Formula & Symmetry & Theory & Remark & Total magnetic moment per atom [Bohr magnetons per atom] \\
\hline
ReF6 & C2/c & r2SCAN+rVV10 & the magnetic order is undecided & 0.14 \\